Calculated properties

With DFT-PBEsol, we obtain for Sc2SiSe (space group Cmcm) an enthalpy of formation of -1.33 eV atom⁻¹.

With AM05, we obtain for InCd5Pd2 (space group P3m1, #156) (remark: doubtful: it includes the strain energy of another functional's geometry) an enthalpy of formation of -0.25 eV atom⁻¹.

With SOGGA, we obtain for TiPt4Si3 (space group Cmm2, #35) (remark: doubtful: it includes the strain energy of another functional's geometry) an enthalpy of formation of -0.66 eV atom⁻¹.

With PET-OMAD-S (machine-learned potential), we obtain for Zn2Mg2Hg2SSe5 (space group Cm, #8) an enthalpy of formation of -0.69 eV atom⁻¹.

With AM05, we obtain for Ni5Ge (space group Cmme, #67) (remark: doubtful: it includes the strain energy of another functional's geometry) an enthalpy of formation of -0.19 eV atom⁻¹.

Calculations on InPS3Se (space group P1) with DFT-HSE06 yield an enthalpy of formation of -0.43 eV atom⁻¹.

With SCAN+rVV10, we obtain for Sb3As5Te6 (space group Pm, #6) (remark: doubtful: it relaxed to a cell whose proportions differ from the given one's by over 8%) an enthalpy of formation of 0.00 eV atom⁻¹.

With TM, we obtain for In2Cu2SeS3 (space group C2, #5) (remark: doubtful: it includes the strain energy of another functional's geometry) an enthalpy of formation of -0.44 eV atom⁻¹.